{"compound": "Hf3Ta2NbC6", "space_group": "P3m1", "system": "Ti substituting for Hf (site 2 of 3), 1 in 9", "method": "HSE06", "substitution energy E_sub [eV]": 0.27}
{"compound": "Mo2S2TeSe", "space_group": "Imm2", "method": "MS1", "N(E) within ~0.4 eV of EF [states/eV per atom]": 0.552}
{"compound": "Ga4SiO8", "space_group": "C2/m", "system": "(001) surface, 15.1 Å film", "method": "PBEsol+D3(BJ)", "calculated bandgap energy [eV]": 1.21}
{"compound": "ZrTi2Mn", "space_group": "P4/mmm", "system": "(110) surface, 4.2 Å film", "method": "PBEsol", "WF [eV]": 3.99}
{"compound": "Nb2Mo2CN3", "space_group": "P2/m", "system": "(110) surface, 10.2 Å film", "method": "HSEsol", "WF [eV]": 3.76}
{"compound": "Ga6In2Se7S", "space_group": "Cm", "system": "2D slab, 2-layer-thick film", "method": "HSE06+D3", "calculated bandgap energy [eV]": 2.37}
{"compound": "AlGa4P3As2", "space_group": "R3m", "system": "In at the Ga position (site 1 of 4), 1 out of 16", "method": "r²SCAN", "a [angstrom]": 3.934, "c [angstrom]": 48.19, "average bond length at the dopant site (4 nearest neighbors) [angstrom]": 2.540, "change in average atomic volume [%]": 1.210}
{"compound": "Mg2C3", "space_group": "Pnnm", "system": "(001) surface, 7.4 Å film", "method": "MS-PBEl", "E_surf [J/m²]": 1.01}
{"compound": "Zn3Cd5Hg2Se2Te8", "space_group": "Pm", "method": "BEEF-vdW", "remark": "doubtful: it includes the strain energy of another functional's geometry", "ΔEf [eV atom⁻¹]": -0.35}
{"compound": "ZrHf3CN2", "space_group": "R3m", "method": "MACE-MPA-0 (machine-learned potential)", "volume [Å3/atom]": 13.7}
{"compound": "WReS3Se", "space_group": "Cm", "method": "HISS+SOC", "calculated bandgap energy [eV]": 0.00}
{"compound": "Sn2AuNi2", "space_group": "P3m1", "system": "(11-20) facet, d_slab = 4.3 Å", "method": "r²SCAN+rVV10", "E_surf [J/m²]": 1.21}
{"compound": "Al3Ga4ZnSr2", "space_group": "P-4m2", "system": "neutral Ga vacancy (site 1 of 3), relative to the pure elements, supercell of 30 atoms", "method": "PET-OMat-S (machine-learned potential)", "energy of formation [eV]": 1.08}
{"compound": "PtZr3N", "space_group": "Cmcm", "method": "HSE06", "N(E) within ~0.4 eV of EF [states/eV per atom]": 0.420}
{"compound": "copper aluminum ditelluride", "space_group": "I-42d", "system": "Ge at the Te position, 1 out of 16", "method": "rev-vdW-DF2", "remark": "doubtful: it includes the strain energy of another functional's geometry", "substitution energy E_sub [eV]": 1.75}
{"compound": "rock-salt TaC", "space_group": "Fm-3m", "system": "Cr substituting for Ta, 1 in 16", "method": "r²SCAN", "a [angstrom]": 4.451, "average bond length at the dopant site (6 nearest neighbors) [angstrom]": 2.193, "change in average atomic volume [%]": -0.757}